Computed values

hydroxylated α-Al2O3(0001) slab bearing 15.3 bridging OH per square nanometer of surface, band of the symmetric Si-Cl stretch of Cl bonded to Si (mixed with the motion of the slab's own bonds; one mode per cell) at the reacting site after the step O-H* + SiCl4 → O-SiCl3* + HCl, A_cell = 1.4 nm² | r2SCAN+rVV10 (remark: the product may have lower forms) | d_avg of the bonds involved in the stretching mode 2.061 angstrom | longitudinal Cartesian force constant between the bonded atoms 12.8 eV/Å²
the aqueous cleavage of the Si-O bond of Si(NH2)(OH)2-OSiH3 (a cluster model of silicon oxynitride) by water (helped by H3PO4), 3 further explicit waters, etchant at 1 mol/L, associative path | ωB97M-V/SMD//B3LYP-D4 (remark: this method missed its lab check; no saddle was found, so a constrained structure stands in for it) | ΔG(isolated reactants → TS3) at 25 °C with Si-O bond breaking and H transfer in TS3 32.6 kJ/mol
4H-SiC (P63mc), Al on Si's site next to C on Si's site, 4H polytype, charge -1, on the Si site with 4 C at 1.88 to 1.89 Å, atom: Al with 4 C at 1.97 to 2.01 Å, part of the defect | r2SCAN ΔSCF (remark: such values missed their lab check, which had only other elements) | Al 2p XPS chemical shift vs. Al on the Si site (q = -1) 0.01 eV | initial-state Al 2p binding-energy shift with respect to the Al_Si defect with charge -1 0.03 eV | final-state contribution to the Al 2p core-level shift relative to Al on the Si site in charge state -1 -0.02 eV
vacancy-mediated diffusion of substitutional Co paired with a vacancy on the Al sublattice along the Σ3 (111)[1-10] symmetric tilt boundary of CsCl-type RhAl | PBEsol (remark: not checked against measurements) | barrier height for diffusive migration along [1-10] 2.07 eV | barrier height for diffusive migration along [11-2] 2.07 eV | lowest activation energy for migration along the boundary minus that in the bulk -0.68 eV | migration barrier in the easiest direction minus the bulk's, plus the segregation energy -1.76 eV
surface-hydroxylated m-HfO2(-111) (2.3 OH_t and 2.3 OH_br per nm²), Hf atom (bonded to 4 O, and to 2 O of the surface) of intact adsorbed Hf(OiPr)4, adsorbate coverage of 0.57 per nm² | HSE06 ΔSCF on r2SCAN+rVV10 geometries (remark: its lab check passed, but had no case like this; its calibration, in a metal, may not carry over; less sure for a transition metal in a compound) | Hf 4f7/2 core ionization energy (relative to the vacuum level of the surface with no adsorbate, calibrated using one experimental peak) 21.10 eV
subsurface interstitial O under the Al-terminated θ-CuAl2(001) surface, the most weakly bound atom of an adsorbed layer of 5.5 O atoms/nm² (4 per cell), with the others left on the surface, most stable site 2.15 to 5 Å deep | RPBE on rescaled rev-vdW-DF2 geometries (remark: the same calculation in rev-vdW-DF2 missed its lab check on pure metals) | relative energy (on-surface oxygen taken as zero) 1.20 eV
(CH3)3CNH2(a) → CH3C(CH2)(CH3)NH2(a) + H(a) on the Rh(111) surface with a preadsorbed fluorine density of 9.9 atoms/nm², lateral cell area: 1.01 nm² | r2SCAN+rVV10//rev-vdW-DF2 (remark: the same calculation in rev-vdW-DF2 missed its lab check on clean surfaces' barriers; any barrier to entering the layer is left out; the slab's lower magnetic state isn't used) | apparent activation energy relative to the gas-phase reactant -2.09 eV
one Cl atom on free-standing single-layer 1H-WSe2 with an opposite-face Se divacancy of minimal separation | rev-vdW-DF2 on r2SCAN+rVV10 geometries (remark: barely checked against measurements) | E_ads at the preferred site (vs. isolated atom, > 0 if bound) 3.22 eV | energy relative to ½ Cl2, at its deepest site -1.80 eV | energy relative to an adatom on the pristine sheet, at its deepest site -2.06 eV
W(CO)6 on the rutile SnO2(110) facet, hydroxylated with 4.7 terminal and 4.7 bridging OH per nm², molecularly adsorbed at 0.78 per nm² | rev-vdW-DF2//r2SCAN+rVV10 (remark: not checked against measurements; depends on the slab's thickness) | binding energy to the surface (negative if bound) -0.33 eV
Ir (#225), cleavage along a (111) plane doped with Hf at Ir sites, 3.91 Hf atoms/nm² (1 per 4 primitive surface cells), charge-neutral supercell, cleaved between atomic layers 2.22 Å apart | r2SCAN | rigid-body separation energy E_sep at a crack opening of 0.25 Å 0.528 J m-2 | rigid-body separation energy E_sep at a crack opening of 0.45 Å 1.309 J m-2 | rigid-body separation energy E_sep at a crack opening of 0.65 Å 2.114 J m-2 | rigid-body separation energy E_sep at a crack opening of 0.9 Å 2.987 J m-2 | rigid-body separation energy E_sep at a crack opening of 1.4 Å 4.157 J m-2 | rigid-body separation energy E_sep at a crack opening of 2.2 Å 4.921 J m-2
the aqueous cleavage of the Zr-O bond of Zr(OH)3-OZr(OH)3 (a cluster model of ZrO2) by HF, 1 further explicit water, etchant at 1 mol/L, a path on which the metal first binds the new group | B3LYP-D4/C-PCM (remark: this method missed its lab check; rough, as its top isn't a saddle; the metal has fewer neighbors than in many solids, so may react far more easily than its film; the metal may hold too few waters; ωB97M-V's barriers on metals are below measured ones; forms with a further bridge, which can be much lower, were left out) | ΔG at 25 °C from the lower to the upper of the two points defining the ωB97M-V barrier 50.7 kJ/mol
dangling bond on a silicon atom with two Si and one O nearest neighbors, in the vicinity of the SiO2/Si(001) interface, 1.2 Å into the Si from interface 1, total charge +1, reaction: Si-H + H on an anion → bare Si + H2 | HSE06 + transition-state theory with a kT/h prefactor (remark: one path at one site in one model; this method missed its lab check) | log10 of the backward rate constant in s⁻¹, including ZPE correction, at 125 °C 5.4 | log10 of the backward rate constant in s⁻¹, including ZPE correction, at 400 °C 8.7
Al3Hf (I4/mmm), free-standing 0.44 nm diameter [001] nanowire, D022 structure, 8 atoms per repeat, as Al6Hf2 | r2SCAN (remark: partly reconstructed from the ideal cut; magnetic here, unlike the bulk, perhaps spuriously) | maximum atomic magnetic moment 0.14 Bohr magnetons | algebraically smallest magnetic moment on any atom (largest moment defined as positive) 0.00 Bohr magnetons | Σμ_i over all atoms in the 8-atom cell 0.40 Bohr magnetons
pristine Cu(111), surface Cu atom (bonded to 9 Cu, and to Cl of the adsorbate; level with the adsorbate-free surface's top heavy atom; one of 2 alike) beside intact adsorbed CCl4, adsorbate coverage of 1.14 per nm² | r2SCAN on r2SCAN+rVV10 geometries (remark: at best metastable, as a reacted form is lower) | initial-state Bader charge of Cu (no core hole) 0.05 e | Bader atomic charge q(Cu) in the core-hole final state, hole charge counted 0.54 e
Ge(100)-(2×1) with coadsorbed SH and H (one pair per dimer, all SH along one edge of the dimer row), band of the Ge-S stretch of S bonded to Ge and Hf (mixed with the Hf-S stretch of S bonded to Ge and Hf; one mode per cell) at the reacting site after the step S-H* + HfCl4 → S-HfCl3* + HCl, A_cell = 1.3 nm² | rev-vdW-DF2 (remark: the product may have lower forms) | d_avg of the bonds involved in the stretching mode 2.261 angstrom
insertion reaction RhH(CO)4 + SiHCl → Rh(SiH2Cl)(CO)4 in the gas phase | PBE0-D3(BJ)//ωB97X-D3(BJ) (remark: the same calculation in ωB97M-V missed its lab check on transition metals' reaction enthalpies) | enthalpy change from reactants to products at 298 K -249.1 kJ/mol